r²SCAN+rVV10 run on trigonal HfS6Sn2 [P-3m1, trigonal], As on the S site (site 1 of 3), 1 in 24 (remark: doubtful: it includes the strain energy of another functional's geometry) finished: substitutional energy = 2.2 eV
optB88-vdW run on HgGa4Sb4Te [R3m], Sn substituting for Sb (site 3 of 4), 1 in 16 (remark: doubtful: it includes the strain energy of another functional's geometry) finished: substitutional energy = 0.6 eV
HSE06 hybrid DFT run on tetragonal AlO4Pt [I41md, tetragonal], S on the O site (next to 2 Al and 1 Pt), 1 in 16 finished: substitutional energy = 2.6 eV
r2SCAN meta-GGA run on tetragonal CaO4W [I41/a, tetragonal], Ru on the Ca site, 1 in 8 finished: substitutional energy = 8.4 eV
PET-OMat-S (machine-learned potential) run on tetragonal C3W4 [I4/mmm, tetragonal], P on the C site (site 2 of 2), 1 in 15 finished: substitutional energy = 1.3 eV
DFT (PBEsol) run on FeCo3Ga4 [P4/mmm], Hg substituting for Ga (next to 4 Co and 4 Fe), 1 in 16 finished: substitutional energy = 2.2 eV
SCAN+rVV10 run on tetragonal Ge2W [I4/mmm, tetragonal], Pd on the W site, 1 in 9 (remark: doubtful: it includes the strain energy of another functional's geometry) finished: substitutional energy = 0.6 eV
r²SCAN+SOC run on orthorhombic Hg7Te8Zn [Amm2, orthorhombic], Au on the Hg site (site 2 of 4), 1 in 14 (remark: doubtful: it includes the strain energy of another functional's geometry) finished: substitutional energy = 0.6 eV
PET-OMat-S+D3(BJ) (machine-learned potential) run on ε-InSe, Mn on the In site (site 1 of 2), 1 in 16 finished: substitutional energy = 0.9 eV
HSE06+D3(BJ) run on trigonal Hf2SSe5Sn [P3m1, trigonal], Zr on the Sn site, 1 in 4 (remark: doubtful: it includes the strain energy of another functional's geometry) finished: substitutional energy = -2.7 eV
DFT-LDA run on trigonal Nb3S4 [P-3m1, trigonal], Mo on the Nb site (site 1 of 2), 1 in 12 (remark: doubtful: it includes the strain energy of another functional's geometry) finished: substitutional energy = 1.3 eV
HSE06 hybrid DFT run on CaCuBi [P63mc], Sn substituting for Bi, 1 in 8 (remark: doubtful: it includes the strain energy of another functional's geometry) finished: substitutional energy = 0.4 eV